Computed values

When the (011) face of Ag2CuF8Y (space group P-1, No. 2) (top layer a half layer of Cu, then F) is calculated with r2SCAN, the Cu surface-atom displacement along the outward normal, referenced to the slab center is -0.61 Å. We ran r2SCAN on the (110) face of Al4ScY (space group F-43m, No. 216) (top layer a half layer of Al, then YScAl2) and found that its average surface stress (f_xx + f_yy)/2 (positive in tension) is 0.8 N/m. We ran r2SCAN on the (101) face of Cu2Rb2S4Ti (space group P4_2/mcm, No. 132) (top layer S, then S) and found that its occupied surface-state energy relative to the VBM is 0.69 eV, its depth of empty surface states below the conduction band minimum is 0.77 eV and its average surface stress (f_xx + f_yy)/2 (positive in tension) is 0.0 N/m. When Ge-site Sb (SbGe) in Ba2GeO4 (space group P2_1/c, No. 14) is calculated with HSE06, the ε(+/-) − E_v is 3.49 eV, the E_c − ε(+/-) is 2.34 eV, the ε(-/2-) − E_v is 5.24 eV, the E_c − ε(-/2-) is 0.59 eV, the ε(2-/3-) − E_v is 5.46 eV and the E_c − ε(2-/3-) is 0.36 eV.